First-principles data

When a t-HfO2 (110) slab in vacuum (P42/nmc, 7 cation layers) (indexing cell: 3.6 × 3.6 × 5.2 Å, adsorbates: none, symmetry: constrained) is calculated with HSE06 on r2SCAN+rVV10 geometries (remark: this method missed its lab check; keeps its phase only while its symmetry is held; the k-mesh can miss a band edge), the ionisation potential from the bulk valence band maximum averaged over the two faces is 9.06 eV.
We ran r2SCAN+rVV10 on an isolated slab with 8 metal-atom layers built from bulk ferroelectric Pca21 ZrO2 in the (101) orientation (polar axis ∥ c, surface O-to-F exchange (2 F per O) at a coverage of 2 exchanged O per 37 Å² on each face) (remark: the same calculation in HSE06 missed its lab check; it may have no barrier to the lower form; only metastable; the k-mesh can miss a band edge) and found that its ionization energy from the bulk VBM at the positive polar surface is 7.79 eV and its ionisation energy from the bulk band edge (polarisation's negative face) is 10.25 eV.
When a t-Hf0.5Zr0.5O2 (112) slab in vacuum (P42/nmc, 8 cation layers) (indices based on a 3.6 × 3.6 × 5.2 Å unit cell, layered Hf/Zr ordering, 3 adsorbed HCl per face, 37 Å² surface cell) is calculated with r2SCAN+rVV10 (remark: the same calculation in HSE06 missed its lab check; it may have no barrier to the lower form; sensitive to the arrangement of H; only metastable; the k-mesh can miss a band edge), the ionisation potential from the bulk valence band maximum averaged over the two faces is 9.14 eV.